Computed values

Compound, Space group, System, Functional, Remark, Result
ordered NbWS2.5Se1.5, Cm, "neutral Se-site vacancy (V_Se) (site 3 of 3), vs. pure elements, 24 atoms/cell", r2SCAN, doubtful: it includes the strain energy of another functional's geometry, formation energy 3.28 eV
(100) Cs4RuO4 surface, I4/m, thickness t = 4.3 Å, r2SCAN+D3(BJ), not the ground state, largest spin moment on one atom 1.110 μB